Computed values

We ran CCSD(T)//ωB97X-D3(BJ) on the gas-phase dissociation PtHMe3 → PtMe3 + H (remark: not checked against measurements) and found that its BDE at 0 K is 2.40 eV.
When the gas-phase dissociation PMe2(SMe) → PMe2 + SMe is calculated with ωB97M-V//ωB97X-D3(BJ) (remark: not checked against measurements), the BDE at 0 K is 2.88 eV.
We ran PBE0-D3(BJ)//ωB97X-D3(BJ) on the reaction SiHF2Cl(g) → SiHFCl(g) + F(g) (remark: not checked against measurements) and found that its BDE at 0 K is 6.55 eV.
We ran B2GP-PLYP-D3(BJ)//ωB97X-D3(BJ) on the reaction WOBr4(g) → WBr4(g) + O(g) (remark: not checked against measurements) and found that its BDE at 0 K is 6.21 eV.
When the gas-phase dissociation GeH3(OSiMe3) → GeH3 + OSiMe3 is calculated with ωB97M-V//ωB97X-D3(BJ) (remark: not checked against measurements), the BDE at 0 K is 4.38 eV.
We ran CCSD(T)//ωB97X-D3(BJ) on the gas-phase dissociation CF3CH2CHF2 → CHF2CH2CF2 + F (parent molecule: 1,1,1,3,3-pentafluoropropane) (remark: not checked against measurements) and found that its BDE at 0 K is 5.40 eV.
We ran CCSD(T)//ωB97X-D3(BJ) on the gas-phase dissociation SiHMe2 → SiHMe + CH3 (remark: not checked against measurements) and found that its BDE at 0 K is 2.69 eV.
We ran CCSD(T)//ωB97X-D3(BJ) on the gas-phase dissociation TeMeCl → TeMe + Cl (remark: not checked against measurements) and found that its BDE at 0 K is 2.58 eV.